MACE-MPA-0 (machine-learned potential) gives titanium(II) sulfide in P6₃/mmc a lowest optical phonon at the zone centre (negative if imaginary) of 199.2 cm⁻¹. DFT-PBEsol predicts that AlTiSc₂O in P4/mmm has a bulk modulus of 124 GPa. rev-vdW-DF2 predicts that ZnPt₂Cu in I4̄m2 has a volume of 14.2 Å³ per atom. PET-MAD-S 1.6 (machine-learned potential) predicts that MoWO₆ in R3m (-1% uniaxial strain along [0001]) has a lowest optical phonon at the zone centre (negative if imaginary) of -59.69 cm⁻¹. DFT-PBEsol predicts that PtPd₃S₄ in Fmmm has a bulk modulus of 122 GPa. DFT-PBEsol predicts that WTi₆O₁₂ in R3̄ has an energy of formation of -2.79 eV per atom. DFT-PBEsol gives WGaO₄F in P4/nmm a volume of 13.2 Å³ per atom. DFT-HSE06 predicts that dicopper tin trisulfide in Cc (+1% uniaxial strain along [001]) has a theoretical smallest direct gap of 0.539 eV. r2SCAN-L gives PdHf₅ in P4/mmm an energy of formation of -0.20 eV per atom. DFT (LDA) gives In₂Zn₂CoPdTi₂ in P4̄m2 a volume of 14.7 Å³ per atom. optB86b-vdW predicts that TiTaNbRu3 in P3m1 has a density of states within about 0.2 eV of the Fermi level of 1.246 states/eV per atom. vdW-DF3-opt2 predicts that AlInNi₂Pt₂Ti₂ in P4̄m2 (at 3 GPa) has a density of states within about 0.2 eV of the Fermi level of 0.797 states/eV per atom.